First-principles data

We ran GGA-PBE on aluminium antimonide (P-6m2) (constrained to the InSb lattice) and found that its average DOS within approximately ±0.2 eV of the Fermi level is 0.560 states/eV per atom.
When MnZn<sub>3</sub> (Pm-3m) (constrained to the MnNi<sub>3</sub> lattice) is calculated with GGA-PBEsol, the average DOS within approximately ±0.2 eV of the Fermi level is 0.348 states/eV per atom, the mean Fermi velocity ⟨v<sub>F</sub>⟩ is 4.360 10⁵ m/s, the spin polarisation near the Fermi level is 5.48 % and the maximum site-projected spin moment is 1.518 μB. Experiment gives unstrained MnZn3 (α) an ordered moment of 2.5 μB (for Mn, neutron diffraction).
We ran GGA-PBE on Si2GeSn (P3m1) and found that its average DOS within approximately ±0.2 eV of the Fermi level is 0.029 states/eV per atom.
We ran GGA-PBE on HfTaO<sub>4</sub> (Cmmm) and found that its average DOS within approximately ±0.2 eV of the Fermi level is 0.438 states/eV per atom and its E − E(R-3m) is -139.1 meV per atom.
We ran GGA-PBEsol on TiNi<sub>2</sub>Ag (Fm-3m) and found that its average DOS within approximately ±0.2 eV of the Fermi level is 0.938 states/eV per atom and its mean Fermi velocity ⟨v<sub>F</sub>⟩ is 3.395 10⁵ m/s.
When Sr<sub>2</sub>MgReO<sub>6</sub> (Fm-3m) (applied [001]–[110] shear of +2.4%) is calculated with GGA-PBE, the average DOS within approximately ±0.2 eV of the Fermi level is 0.367 states/eV per atom, the spin polarisation near the Fermi level is 75.75 %, the maximum site-projected spin moment is 0.733 μB, the strain energy E<sub>s</sub> is 1.761 meV per atom and the shear stress σ<sub>s</sub> is 1.862 GPa.
When YNi<sub>2</sub>Si<sub>2</sub> (I4/mmm) is calculated with GGA-PBEsol, the average DOS within approximately ±0.2 eV of the Fermi level is 0.610 states/eV per atom, the direction-averaged ω<sub>p</sub> is 5.037 eV, the intraband plasma frequency ω<sub>p</sub> (E ∥ ab) is 4.514 eV, the ω<sub>p</sub> ∥ c is 5.947 eV, the directionally averaged resistivity–mean free path product is 9.771 10⁻¹⁶ Ω m² and the resistivity–mean free path product in the basal plane is 11.46 10⁻¹⁶ Ω m².
When Sc<sub>2</sub>BiNiO<sub>6</sub> (R3) is calculated with GGA-PBE, the average DOS within approximately ±0.2 eV of the Fermi level is 0.397 states/eV per atom, the spin polarisation near the Fermi level is 99.22 % and the maximum site-projected spin moment is 0.908 μB.
We ran GGA-PBEsol on CdPdO2 (P4/mmm) and found that its average DOS within approximately ±0.2 eV of the Fermi level is 0.449 states/eV per atom, its mean Fermi velocity ⟨v<sub>F</sub>⟩ is 3.530 10⁵ m/s, its G<sub>H</sub> is 31.40 GPa, its isotropic Young's modulus in the Voigt–Reuss–Hill (VRH) scheme is 88.06 GPa, its second-order elastic constant C<sub>11</sub> is 316.8 GPa and its second-order elastic constant C<sub>12</sub> is 201.3 GPa.
When Zr2V (P-6m2) is calculated with GGA-PBEsol, the average DOS within approximately ±0.2 eV of the Fermi level is 1.316 states/eV per atom.
We ran WC on IrAl<sub>4</sub> (C2/m) (at a pressure of 10 GPa) and found that its average DOS within approximately ±0.2 eV of the Fermi level is 0.304 states/eV per atom.
When IrNiGe<sub>2</sub> (P2<sub>1</sub>/m) is calculated with GGA-PBEsol, the average DOS within approximately ±0.2 eV of the Fermi level is 0.279 states/eV per atom.
When TiCu (R-3m) is calculated with GGA-PBEsol, the average DOS within approximately ±0.2 eV of the Fermi level is 1.119 states/eV per atom.
We ran GGA-PBEsol on MgZrBi<sub>2</sub> (R-3m) (+1% strain applied along the [0001] axis) and found that its average DOS within approximately ±0.2 eV of the Fermi level is 0.461 states/eV per atom, its mean Fermi velocity ⟨v<sub>F</sub>⟩ is 4.819 10⁵ m/s, its strain energy E<sub>s</sub> is 0.495 meV per atom and its stress along the uniaxial loading direction (positive for tension) is 0.408 GPa.
When Ba<sub>2</sub>TiTaO<sub>6</sub> (P4/mmm) (applied [100]–[001] shear of +1.12%) is calculated with DFT-LDA, the average DOS within approximately ±0.2 eV of the Fermi level is 0.229 states/eV per atom.
We ran DFT-LDA on MnFeAs (P-62m) and found that its average DOS within approximately ±0.2 eV of the Fermi level is 0.779 states/eV per atom, its spin polarisation near the Fermi level is -66.32 % and its maximum site-projected spin moment is 2.921 μB. In experiments on MnFeAs (P4/nmm), the ordered moment is 3.6 μB (for Mn, neutron diffraction).